First-principles data

Formula & Space group & System & Theory & Remark & Formation energy E$_f$ [eV] \\
\hline
Hf$_2$PdAg$_3$ & P4mm & neutral hafnium vacancy (next to 9 Ag and 1 Pd), 24-atom simulation cell, with respect to the elemental phases & optB88-vdW & doubtful: it includes the strain energy of another functional's geometry & 1.11 \\
Zr$_2$PtSi$_2$ & Immm & neutral antisite zirconium on the silicon sublattice, 35-atom simulation cell, with respect to the elemental phases & DFT-PBEsol & - & 3.51 \\
Sc$_3$Ga$_3$Al$_2$N$_8$ & P$\bar{4}$ & neutral antisite scandium on the gallium sublattice (site 2 of 2), 32-atom simulation cell, with respect to the elemental phases & DFT (LDA) & doubtful: it includes the strain energy of another functional's geometry & -2.27 \\
Ru2CoNi2Al3 & R3m & neutral Co vacancy, 32-atom cell, from the pure elements & DFT-PBEsol & - & 1.26 \\
MgCdZn$_2$Se$_4$ & P3m1 & neutral antisite cadmium on the magnesium sublattice, 32-atom simulation cell, with respect to the elemental phases & DFT-HSE06 & - & 1.34 \\
CaZnSbH & P3m1 & neutral antimony vacancy, 36-atom simulation cell, with respect to the elemental phases & DFT (LDA) & doubtful & 2.45 \\
BaBiSe$_3$ & P$\bar{1}$ & neutral native barium interstitial, 30-atom simulation cell, with respect to the elemental phases & DFT (LDA) & doubtful: it includes the strain energy of another functional's geometry & -1.68 \\
CdZnSnSe$_4$ & I$\bar{4}$ & neutral oxygen in an interstitial position, 35-atom simulation cell, with respect to the elemental phases & MACE-MPA-0 (machine-learned potential) & - & -0.50 \\
Nb2Mo3Si10 & Fmmm & neutral Mo-on-Nb antisite, 45-atom cell, from the pure elements & PET-MAD-S 1.6 (machine-learned potential) & - & -0.14 \\
La$_3$Zn$_2$Sn$_2$ & Immm & neutral oxygen in an interstitial position, 35-atom simulation cell, with respect to the elemental phases & AM05 & doubtful: it includes the strain energy of another functional's geometry & -4.92 \\
Pt$_4$SSe$_5$Te$_2$ & P1 & neutral antisite platinum on the tellurium sublattice (site 1 of 2), 24-atom simulation cell, with respect to the elemental phases & rev-vdW-DF2 & doubtful: it includes the strain energy of another functional's geometry & 1.07 \\
Y$_2$Ir$_3$Zn & R$\bar{3}$m & neutral antisite iridium on the zinc sublattice, 24-atom simulation cell, with respect to the elemental phases & DFT-r2SCAN & - & -0.49 \\
RbZn4As3 & P4/mmm & neutral As vacancy (8-fold site), 32-atom cell, from the pure elements & SevenNet-l3i5 (machine-learned potential) & - & 1.08 \\
Rb5CoTeO2 & P4/mmm & neutral Rb vacancy (13-fold site), 36-atom cell, from the pure elements & DFT-r2SCAN & - & 1.13 \\
Ca$_3$Ga$_5$ & P2$_1$/m & neutral hydrogen in an interstitial position, Ga-rich environment, 32 atoms per supercell & r2SCAN+D3(BJ)-ATM & - & -0.20 \\
BaAl$_2$S$_2$Se$_2$ & Cccm & neutral selenium vacancy, 42-atom simulation cell, with respect to the elemental phases & r2SCAN+rVV10 & doubtful: it includes the strain energy of another functional's geometry & 3.74 \\
InGa$_5$P$_3$As$_3$ & P3m1 & neutral lithium in an interstitial position, 36-atom simulation cell, with respect to the elemental phases & DFT (LDA) & doubtful: it includes the strain energy of another functional's geometry & 0.09 \\
Mg14InGa & P4/mmm & neutral Mg vacancy (site 3 of 5), 64-atom cell, from the pure elements & MACE-MPA-0 (machine-learned potential) & - & 0.53 \\
NiAl$_{12}$ & Im$\bar{3}$ & neutral nickel vacancy, Ni-rich environment, 52 atoms per supercell & rev-vdW-DF2 & doubtful: it includes the strain energy of another functional's geometry & 1.83 \\
Mg$_2$Zr$_3$Pd$_3$ & P6$_3$/mcm & neutral antisite zirconium on the magnesium sublattice, 32-atom simulation cell, with respect to the elemental phases & DFT (LDA) & doubtful: it includes the strain energy of another functional's geometry & 0.60 \\
NaZnSb & P4/nmm & neutral Zn-on-Na antisite, under -1.5% of biaxial strain in the (001) plane, 24-atom cell, from the pure elements & DFT (LDA) & doubtful: it includes the strain energy of another functional's geometry & 1.97 \\
Sn$_4$S$_3$Se$_3$Te$_2$ & Pm & neutral tin vacancy (next to 2 S and 4 Se), 24-atom simulation cell, with respect to the elemental phases & rVV10 & doubtful: a reported test of magnetic order or of stability may not show what is said of it & 2.32 \\
Mg6AuBi2 & P-62m & neutral Mg vacancy (10-fold site), 27-atom cell, from the pure elements & PET-OMAD-S (machine-learned potential) & - & 1.25 \\
Nb$_4$WMo$_5$ & P4/mmm & neutral molybdenum vacancy (site 1 of 3), 40-atom simulation cell, with respect to the elemental phases & DFT-PBEsol & - & 3.10 \\
Y4Ga2O & I4/mmm & neutral Ga vacancy, 35-atom cell, from the pure elements & DFT-HSE06 & doubtful: it includes the strain energy of another functional's geometry & 2.62 \\
Mg3Cd2Zn2O7 & Cm & neutral Mg vacancy (site 1 of 3), 42-atom cell, from the pure elements & BEEF-vdW & doubtful: it includes the strain energy of another functional's geometry & 8.31 \\
Ba2LaTi2O7 & I4/mmm & neutral H interstitial, 24-atom cell, from the pure elements & DFT-PBEsol & - & -0.05 \\
Ga$_6$Al$_2$P$_7$Sb & P1 & neutral phosphorus vacancy (site 5 of 7), 32-atom simulation cell, with respect to the elemental phases & rev-vdW-DF2 & doubtful: it includes the strain energy of another functional's geometry & 3.04 \\
Ni$_6$In$_2$N & Fm$\bar{3}$m & neutral indium vacancy, 36-atom simulation cell, with respect to the elemental phases & PET-OMat-S (machine-learned potential) & - & 1.64 \\
HfV$_2$Ga$_4$ & I4/mmm & neutral hafnium vacancy, 28-atom simulation cell, with respect to the elemental phases & DFT-PBEsol & - & 2.11 \\
Co$_5$Ni$_2$Ge$_4$ & P3m1 & neutral nickel vacancy (14-fold site), 33-atom simulation cell, with respect to the elemental phases & DFT-r2SCAN & - & 0.76 \\
LaGe$_5$ & Immm & neutral oxygen in an interstitial position, Ge-rich environment, 24 atoms per supercell & DFT-HSE06 & doubtful: it includes the strain energy of another functional's geometry & -1.91 \\